Computed values

Task: estimate the r²SCAN+U result for SrMnSbO₆ (space group P312, #149).
Answer: root-mean-square displacement of strontium along the c axis at 298 K 0.082 angstrom, root-mean-square displacement of strontium perpendicular to the c axis at 298 K 0.107 angstrom, root-mean-square displacement of manganese along the c axis at 298 K 0.102 angstrom, root-mean-square displacement of manganese perpendicular to the c axis at 298 K 0.079 angstrom, root-mean-square displacement of antimony along the c axis at 298 K 0.090 angstrom and root-mean-square displacement of antimony perpendicular to the c axis at 298 K 0.078 angstrom